crystal  system  method  remark  E_act (adsorbed reactants → TS) [eV]
α-cristobalite SiO2(101) with 4.9 single silanols per nm²  etch step (*O)3Si(NH2) + HF(g) + H2O(g) → (*O)3SiF + H2O(g) + NH3(g) (HF replacing NH2, with H2O as the proton's relay), 1.63 nm² cell  r2SCAN+rVV10  this method missed its lab check on barriers; a higher saddle may lie on the way; a proton is already shared or passed in the adsorbed state; other bonds change too  0.75